Calculated properties

Crystal	Symmetry	Theory	Formation enthalpy [eV atom⁻¹]
Nb5W4Al	P4/mmm, tetragonal	DFT-r2SCAN	-0.08
MgCrFe2B4	Pmmm	DFT-r2SCAN	-0.24